DFT results

When V2LaNaO6 (Fm-3m) is calculated with r2SCAN meta-GGA, the maximum magnetic moment on an individual atom is 0.62 μB, the magnetization is 0.00 T, the Fermi-level spin polarization magnitude is 0.00 % and the FM stabilisation energy against the most favourable competing order is -13 meV per magnetic atom.